| Crystal | Symmetry | Case | Method | Remark | Result |
|---|---|---|---|---|---|
| monoclinic AsBiPSbY4 | P2/m | - | rev-vdW-DF2 | - | calculated bandgap energy 0.00 eV |
| tetragonal Al2As2InP | I-4m2 | -3% strain along the [110] axis, no transverse cell relaxation | PET-MAD-S 1.6 (machine-learned potential) | - | elastic strain energy 6.843 meV/atom; uniaxial stress (tension positive) -3.087 GPa |
| orthorhombic InPdSrZn2 | Imm2 | - | DFT (PBEsol) | - | formation energy from the elements -0.40 eV per atom |
| hexagonal ScSe2Tl | P6_3/mmc | - | DD-RSH-CAM | - | calculated bandgap energy 1.22 eV |
| orthorhombic CaLa2Mg | Pmm2 | - | MS0 | - | mean atomic volume 34.2 Å3/atom |
| orthorhombic GeO4Zr | Cmmm | +1.6% equibiaxial strain in (010), other strain components zero | AM05 | - | calculated minimum direct band gap 1.152 eV |
| rhombohedral GaHfInMgO6 | R3 | - | DFT (r2SCAN) | - | harmonic mean of the directional hole effective masses 2.443 m_e; highest Γ-point phonon frequency of the simulation cell 679.0 cm-1; alloy formation enthalpy from the R3 parent compounds MgGa2HfO6 and MgIn2HfO6 14.50 meV/atom |
| orthorhombic CoIrMo2Ru2Si6 | Fmm2 | strained +2.4% in shear between [010] and [001] | PET-OMAD-S (machine-learned potential) | without LO-TO splitting | top zone-centre optical mode 379 cm-1 |
| cubic Co4MnY | F-43m | - | SevenNet-0 (machine-learned potential) | - | minimum optical phonon frequency ω_min at the Γ point (imaginary modes negative) 99.67 cm-1 |
| RbMg4Sb3 | P4/mmm | at 2 GPa | PET-MAD-S 1.6+D3(BJ) (machine-learned potential) | - | minimum optical phonon frequency ω_min at the Γ point (imaginary modes negative) 65.53 cm-1 |
| TaVIr6Al4 | I4/mmm | - | hybrid DFT (HSE06) | - | mean atomic volume 13.8 Å3/atom |
| tetragonal F4OSe3Y4 | I4mm | - | DFT (PBEsol) | - | effective mass of electrons 0.32 m_e |
| Cs2RbKS2 | P-4m2 | - | DFT (PBEsol) | - | arithmetic mean of the Voigt and Reuss shear moduli 6.04 GPa; Hill-averaged Young's modulus 16.19 GPa; elastic constant C11 24.63 GPa; elastic constant C12 15.56 GPa; elastic constant C13 10.48 GPa; elastic constant C33 29.54 GPa |
| MgAg2SnTe4 | I-4 | - | DFT (LDA) | - | mean atomic volume 32.2 Å3/atom |
| orthorhombic AlC2Ga3O2 | Fmm2 | - | HISS | - | bulk modulus K 168 GPa |
| pyrite-type N2Si | - | uniaxial strain ∥ [110]: +0.5% | DFT (r2SCAN) | without LO-TO splitting | top zone-centre optical mode 1018 cm-1 |
| cubic BaKO6V2 | Fm-3m | - | DFT (PBEsol) | - | Poisson's ratio (Voigt–Reuss–Hill average) 0.232; longitudinal wave speed cL in a polycrystal 8.106 km s⁻¹; transverse sound velocity vt of the polycrystalline aggregate 4.790 km s⁻¹; Debye temperature (elastic) 704.0 K |
| TaVNi6 | Cmmm | - | HSEsol | - | density of states within about 0.2 eV of the Fermi energy 0.314 states/eV per atom |
| BePbSb2 | I-42d | -1% biaxial strain in the (100) plane | DFT (r2SCAN) | without LO-TO splitting | top zone-centre optical mode 478 cm-1 |
| Sr3Ca2Bi2O2 | P-4m2 | - | r2SCAN0 | - | mean atomic volume 26.9 Å3/atom |
| orthorhombic C3F3La2O9Y | Amm2 | - | DFT (PBEsol) | - | highest Γ-point phonon frequency of the simulation cell 1459 cm-1 |
| trigonal AlMgSn2Y | P3m1 | - | PET-OMat-S (machine-learned potential) | without LO-TO splitting | top zone-centre optical mode 242 cm-1 |
| cubic GaMnRh2 | Fm-3m | - | DFT (PBEsol) | - | minimum optical phonon frequency ω_min at the Γ point (imaginary modes negative) 190.1 cm-1 |
| orthorhombic NbPd | Pmma | - | rMS-RPBEl | - | density of states within about 0.2 eV of the Fermi energy 0.929 states/eV per atom; average band velocity magnitude at EF 3.778 10⁵ m/s |
| cubic PSc4Se3 | Pm-3m | (111) plane strained biaxially by -2% | HSE03 | - | elastic strain energy 6.989 meV/atom; average in-plane stress (tensile positive) -2.881 GPa |
| A15 AsV3 | - | - | DFT (PBEsol) | - | minimum optical phonon frequency ω_min at the Γ point (imaginary modes negative) 159.1 cm-1 |
| Mg3BN3 | P4/mmm | +1.2% uniaxial strain along [001] | hybrid DFT (HSE06) | - | calculated bandgap energy 1.33 eV |
| orthorhombic Li2PbSe3 | Imm2 | - | LAK | - | formation energy from the elements -0.81 eV per atom |
| rock-salt CsBr | Fm-3m | - | PET-OMAD-S (machine-learned potential) | - | mean atomic volume 46.4 Å3/atom |
| tetragonal Hf3N4Ti | I4/mmm | - | optB88-vdW | doubtful: it includes the strain energy of another functional's geometry | formation energy from the elements -2.07 eV per atom |
| rhombohedral MgSe2 | R-3m | (0001) plane strained biaxially by +1.2% | hybrid DFT (HSE06) | - | strain along the (0001) plane normal -0.474 % |
| Si4GeSn3 | Pmm2 | +1.6% biaxial strain in the (010) plane, other dimensions held | DFT (PBEsol) | without LO-TO splitting | top zone-centre optical mode 411 cm-1 |